cubic Ti3Rh (Pm-3m, cubic) by PET-OMat-S (machine-learned potential) → lowest optical phonon at the zone centre (negative if imaginary) 111.7 cm⁻¹
tetragonal V2Pt3Zn (P4/mmm, tetragonal) by SevenNet-l3i5 (machine-learned potential) → lowest optical phonon at the zone centre (negative if imaginary) 60.83 cm⁻¹
monoclinic PoCl (C2/m, monoclinic), +1.5% biaxial strain parallel to (001) by rVV10 → lowest optical phonon at the zone centre (negative if imaginary) 30.41 cm⁻¹
orthorhombic BiN2F5 (Immm, orthorhombic), shear strain of +2.4% between the [010] and [100] directions by DFT-LDA (remark: doubtful: it relaxed to a cell whose proportions differ from the given one's by over 8%) → lowest optical phonon at the zone centre (negative if imaginary) 46.06 cm⁻¹
tetragonal Ga2Se2Te (I4_1md, tetragonal), [001] axis strained uniaxially by +1% by r2SCAN meta-GGA → lowest optical phonon at the zone centre (negative if imaginary) 44.60 cm⁻¹, mean electronic relative permittivity 6.204, long-wavelength refractive index (mean over directions) 2.491, birefringence (extraordinary less ordinary index) -0.089
β-MoB (Cmcm), +0.5% biaxial strain in the (010) plane by r2SCAN meta-GGA → lowest optical phonon at the zone centre (negative if imaginary) 199.7 cm⁻¹
rhombohedral La2CoNiO6 (R-3, rhombohedral), shear strain of +1.2% between the [11-20] and [1-100] directions by DFT (PBEsol) (remark: doubtful) → lowest optical phonon at the zone centre (negative if imaginary) 43.03 cm⁻¹
ScRhTe (F-43m), +2.25% biaxial strain in the (001) plane by rev-vdW-DF2 → lowest optical phonon at the zone centre (negative if imaginary) 158.4 cm⁻¹
trigonal CsInW2O8 (P-3m1, trigonal), -2% biaxial strain parallel to (10-10) by DFT (PBEsol) → lowest optical phonon at the zone centre (negative if imaginary) -37.79 cm⁻¹, mean electronic relative permittivity 2.900, long-wavelength refractive index (mean over directions) 1.703
orthorhombic Cu2SiS3 (Imm2, orthorhombic) by DFT (PBEsol) → lowest optical phonon at the zone centre (negative if imaginary) 70.44 cm⁻¹
tetragonal Ta5Rh (P4/mmm, tetragonal), +1% biaxial strain parallel to (001) by r2SCAN meta-GGA → lowest optical phonon at the zone centre (negative if imaginary) 69.62 cm⁻¹
orthorhombic tin telluride (SnTe) (Pnma, orthorhombic), P = 2 GPa by rVV10 → lowest optical phonon at the zone centre (negative if imaginary) 19.30 cm⁻¹
MgCdSe2 (Pmc21) by r2SCAN meta-GGA → lowest optical phonon at the zone centre (negative if imaginary) 36.25 cm⁻¹, mean lattice thermal conductivity at 300 K 6.284 W/(m K), mean lattice thermal conductivity at 300 K with a single isotope of each element 6.498 W/(m K)
tetragonal MgSc2GeN4 (I-42m, tetragonal) by r2SCAN+D3(BJ) → lowest optical phonon at the zone centre (negative if imaginary) 235.8 cm⁻¹, mean electronic relative permittivity 5.498, long-wavelength refractive index (mean over directions) 2.345, birefringence (extraordinary less ordinary index) 0.029
delafossite silver aluminate (R-3m, rhombohedral), +0.8% biaxial strain parallel to (10-10) by DFT (PBEsol) → lowest optical phonon at the zone centre (negative if imaginary) 100.8 cm⁻¹, mean electronic relative permittivity 6.038, long-wavelength refractive index (mean over directions) 2.457
rhombohedral ordered BaGa0.5Al0.5 (R3m, rhombohedral), +4.5% biaxial strain parallel to (0001) by r2SCAN meta-GGA → lowest optical phonon at the zone centre (negative if imaginary) 48.76 cm⁻¹
monoclinic Hg2Te2Se3S (Cm, monoclinic), -1.5% biaxial strain parallel to (001) by PET-OMat-S+D3(BJ) (machine-learned potential) → lowest optical phonon at the zone centre (negative if imaginary) 40.55 cm⁻¹
monoclinic Sr2CrNbO6 (C2/m, monoclinic) by MACE-MPA-0 (machine-learned potential) (remark: not the ground state) → lowest optical phonon at the zone centre (negative if imaginary) 42.95 cm⁻¹
tetragonal magnesium boron nitride (Mg3BN3) (P4/mmm, tetragonal) by DFT (PBEsol) → lowest optical phonon at the zone centre (negative if imaginary) 151.9 cm⁻¹
cubic Ba4PoTe3 (Pm-3m, cubic), +2.4% biaxial strain parallel to (001) by DFT (PBEsol) → lowest optical phonon at the zone centre (negative if imaginary) 35.92 cm⁻¹, mean electronic relative permittivity 6.277, long-wavelength refractive index (mean over directions) 2.505
rhombohedral Mg2CdHg4S7 (R3m, rhombohedral), +1.5% biaxial strain parallel to (0001) by HSE06 hybrid DFT → lowest optical phonon at the zone centre (negative if imaginary) 19.07 cm⁻¹
tetragonal Na2Bi2O2SSe (P4mm, tetragonal), [001] axis strained uniaxially by +0.75% by r2SCAN meta-GGA → lowest optical phonon at the zone centre (negative if imaginary) -40.19 cm⁻¹, mean electronic relative permittivity 7.193, long-wavelength refractive index (mean over directions) 2.682
CsTaAs2 (I-42d) by DFT-LDA → lowest optical phonon at the zone centre (negative if imaginary) -27.86 cm⁻¹
rhombohedral CsIrTe2 (R-3m, rhombohedral), [0001] axis strained uniaxially by +1.5% by r2SCAN meta-GGA → lowest optical phonon at the zone centre (negative if imaginary) 47.20 cm⁻¹, mean electronic relative permittivity 10.76, long-wavelength refractive index (mean over directions) 3.280